Calculated properties

DFT-HSE06 gives an O vacancy with added 2 H near the interface of amorphous HfO₂ on amorphous SiO₂ (model 2) (at a depth of 1.0 Å in amorphous HfO₂ from interface 1) (remark: one site in one model; not checked against measurements) an energy required to remove 2 H as free atoms, with the charge staying at +1 of 4.00 eV, an energy required to remove 2 H as free atoms, with the charge staying at 0 of 6.11 eV and an energy required to remove 2 H as free atoms, with E_F at the CBM of amorphous HfO₂ of 6.11 eV.
HSE06+D3(BJ) predicts that an O-vacancy–2H complex near the interface of an amorphous SiO₂ overlayer on monolayer MoS₂ (at a depth of 1.8 Å in amorphous SiO₂ from interface 1) (remark: one site in one model; not checked against measurements) has an energy required to remove 2 H as free atoms, with the charge staying at 0 of 6.30 eV, a binding energy (positive if bound) relative to 2 free H atoms (Fermi level at mid-gap of monolayer MoS2) of 6.30 eV and a binding energy (positive if bound) relative to 2 free H atoms (Fermi level at the CBM of monolayer MoS2) of 6.30 eV.
HISS gives an O vacancy with added 2 H near the interface of amorphous SiO2 on amorphous InGaZnO4 (model 2) (5.7 Å into the amorphous SiO2 from interface 2) (remark: one site in one model; includes a wider rearrangement of the stack; not checked against measurements) an energy required to remove 2 H as free atoms, with the charge staying at +2 of 2.73 eV and an energy required to remove 2 H as free atoms, with E_F at the CBM of amorphous InGaZnO₄ of 6.00 eV.
DFT-r2SCAN predicts that a Si vacancy containing 2 H atoms close to the interface between HfO₂ and the underlying Si(001) (interface 1 (HfO₂ on the upper Si(001) face), 3.1 Å into the Si) (remark: one site in one model; includes a wider rearrangement of the stack; not checked against measurements) has an energy required to remove 2 H as free atoms, with the charge staying at 0 of 6.08 eV and a binding energy relative to 2 atomic H (positive if bound), E_F = E_VBM + E_g of Si of 6.08 eV.
DFT-HSE06 predicts that a V_N–2H complex near the Si₃N₄/Si(001) interface (at a depth of 3.7 Å in amorphous Si₃N₄ from interface 1) (remark: one site in one model; the defect moves or rebonds away from this site; not checked against measurements) has an energy required to remove 2 H as free atoms, with the charge staying at -1 of 4.93 eV and a binding energy relative to 2 atomic H (positive if bound), E_F = E_VBM + E_g of Si of 4.93 eV.
DFT-HSE06 predicts that a complex of one oxygen vacancy and 2 hydrogen atoms near the interface of Al₂O₃ on GaN(0001) (2.7 Å from the Ga-face GaN (0001) interface (interface 1) into the amorphous Al₂O₃) (remark: one site in one model; includes a wider rearrangement of the stack; a lower structure may be missing; not checked against measurements) has an energy required to remove 2 H as free atoms, with the charge staying at +2 of 3.25 eV, an energy gained on binding 2 isolated hydrogen atoms, Fermi level at mid-gap of GaN of 3.25 eV and an energy to remove 2 H atoms to the free-atom limit, Fermi level at the bottom of the GaN conduction band of 5.03 eV.
DFT-HSE06 gives a complex of one nitrogen vacancy and 2 hydrogen atoms near the interface of Al₂O₃ on Al₀.₂₅Ga₀.₇₅N(0001) (depth 1.5 Å in the Al₀.₂₅Ga₀.₇₅N, Ga-polar (0001) face against Al₂O₃, interface 1) (remark: one site in one model; the defect moves or rebonds away from this site; not checked against measurements) an energy required to remove 2 H as free atoms, with the charge staying at +1 of 3.46 eV and an energy to remove 2 H atoms to the free-atom limit, Fermi level at the bottom of the Al₀.₂₅Ga₀.₇₅N conduction band of 4.85 eV.
HISS predicts that complex of one oxygen vacancy and 2 hydrogen atoms near the a-La₂O₃/a-SiO₂ interface (at a depth of 1.8 Å in amorphous La₂O₃ from interface 1) (remark: one site in one model; not checked against measurements) has an energy required to remove 2 H as free atoms, with the charge staying at 0 of 7.07 eV and an energy required to remove 2 H as free atoms, with E_F at the CBM of amorphous La₂O₃ of 7.07 eV.
DFT-r2SCAN gives a V_O–2H complex near the interface of the HfO₂/SiO₂ stack with Si₀.₇₅Ge₀.₂₅(001) strained to Si (on the amorphous SiO₂ side, 0.9 Å from interface 1 between SiO₂ and the top (001) face of Si₀.₇₅Ge₀.₂₅) (remark: one site in one model; not checked against measurements) an energy required to remove 2 H as free atoms, with the charge staying at 0 of 5.98 eV, an E_b(2 H), free-atom reference, positive if bound, E_F at E_V(Si₀.₇₅Ge₀.₂₅) of 5.98 eV, an energy gained on binding 2 isolated hydrogen atoms, Fermi level at mid-gap of Si₀.₇₅Ge₀.₂₅ of 5.98 eV and an energy to remove 2 H atoms to the free-atom limit, Fermi level at the bottom of the Si₀.₇₅Ge₀.₂₅ conduction band of 5.98 eV.
DFT-r2SCAN predicts that an O vacancy with added 2 H near the interface of SiO2 on the polar faces of 4H-SiC (2.6 Å into the amorphous SiO2 from interface 1, the Si face, (0001), of 4H-SiC against SiO2) (remark: one site in one model; includes a wider rearrangement of the stack; its rebonding leaves an atom further out short of a bond; not checked against measurements) has an energy required to remove 2 H as free atoms, with the charge staying at +2 of 6.00 eV and a binding energy (positive if bound) relative to 2 free H atoms (Fermi level at the VBM of 4H-SiC) of 6.00 eV.
HISS gives complex of one indium vacancy and 2 hydrogen atoms near the a-HfO₂/a-In₂O₃ interface (at a depth of 3.0 Å in amorphous In₂O₃ from interface 1) (remark: one site in one model; includes a wider rearrangement of the stack; a broken-symmetry spin state; not checked against measurements) an energy required to remove 2 H as free atoms, with the charge staying at +2 of 8.45 eV.
DFT-HSE06 gives a complex of one oxygen vacancy and 2 hydrogen atoms near the interface of amorphous Al₂O₃ with the β-Ga₂O₃(2̄01) substrate (at a depth of 3.1 Å in amorphous Al₂O₃ from interface 1) (remark: one site in one model; a lower structure may be missing; the passivant doesn't stay bonded at the defect; its depth differs with its charge; not checked against measurements) a binding energy (positive if bound) relative to 2 free H atoms (Fermi level at the VBM of β-Ga2O3) of 10.80 eV and a binding energy (positive if bound) relative to 2 free H atoms (Fermi level at mid-gap of β-Ga2O3) of 6.61 eV.